First-principles data

SrLa2Te3 in C2/m, monoclinic (spin-orbit: if heavy) was studied in the Boltzmann equation for a metal (on r2SCAN's electron-phonon coupling, with PBEsol's spin-orbit correction), where its phonon contribution to the electrical resistivity at 300 K equals 44.99 uOhm cm, its electrical resistivity due to phonon scattering at 300 K in the direction of highest conductivity (r²SCAN plus any spin-orbit coupling correction) equals 42.07 uOhm cm, its r2SCAN electrical resistivity anisotropy ratio (max/min, including any SOC correction) equals 1.23, its r2SCAN electron mean free path at 300 K, including any spin-orbit correction equals 5.5 nm, its Drude relaxation time at 300 K (r2SCAN, with any spin-orbit correction) equals 9.6 fs and its r2SCAN square-wire resistivity ρ (w = 8 nm, T = 300 K, any SOC correction included) equals 71.5 uOhm cm.

PbNiF6 in R-3, rhombohedral was studied in r2SCAN meta-GGA, where its elastic shear modulus equals 27 GPa and its E equals 63 GPa.

LuYO2(O2) in Cm, monoclinic was studied in HSE06 hybrid DFT, where its theoretical band gap Eg equals 5.76 eV.

Within AMSET without the carriers' screening of phonons (r2SCAN's bands fitted to HSE06's, with spin-orbit coupling), Zn2TeS in Cm, monoclinic is found to have a relative contribution of polar optical phonons to electron scattering in the pure crystal at 600 K of 96 %, an n-type power factor anisotropy at 600 K (AMSET, best-axis peak over worst-axis value at the same doping) of 1.0, a maximum n-type power factor along the best axis at 600 K (AMSET) of 4.7 μW/(cm K²), an electrical conductivity σ calculated with AMSET for 10¹⁹ cm⁻³ electron doping at 600 K of 143 S/cm and an electron mobility at n = 10¹⁹ cm⁻³ and 600 K (AMSET) of 89 cm²/Vs.

Within r2SCAN meta-GGA, the Ti6Ga2C (0001) surface in P-3m1, trigonal is found to have a workfunction of 4.21 eV.

the Tl8S3Cl2 (10-1) surface in C2/m, monoclinic was studied in r2SCAN+rVV10, where its surface formation energy equals 0.28 J m-2.

Within HSE06 with spin-orbit coupling where it matters, at 300 K, pyrite-type SnO2 in Pa-3, cubic is found to have a HSE06 electron DOS mass of 0.20 mₑ.

Within r2SCAN meta-GGA, Ca2ZnN2 in I4/mmm, tetragonal is found to have a highest principal lattice thermal conductivity (LTC) at 300 K from an r2SCAN phonon BTE calculation of 14.93 W/(m·K).

Within HSE06 hybrid DFT, GaCrTeO6 in P42nm, tetragonal is found to have a theoretical min. direct gap of 3.49 eV.

Within r2SCAN meta-GGA, Ag2MnSiSe4 in Pc, monoclinic is found to have a theoretical band gap Eg of 1.61 eV.

Nb9Mo7 in Pm-3m was studied in r2SCAN meta-GGA, where its E_form equals -0.11 eV/atom.

Within r2SCAN+U, V2SiO5 in Fddd, orthorhombic (remark: without scattering by spins) is found to have an a-axis lattice thermal conductivity κ_lat at 300 K (r2SCAN+U, phonon BTE) of 17.00 W/(m·K), a lattice thermal conductivity along the b axis at 300 K (BTE, r2SCAN+U) of 15.84 W/(m·K), a phonon thermal conductivity in the c direction at 300 K from the BTE with r2SCAN+U force constants of 6.85 W/(m·K), a maximum directional κL at 300 K from the r2SCAN+U phonon Boltzmann transport equation of 17.00 W/(m·K) and a directionally averaged isotopically pure lattice thermal conductivity κ_lat at 300 K from the Boltzmann transport equation with r²SCAN+U of 13.24 W/(m·K).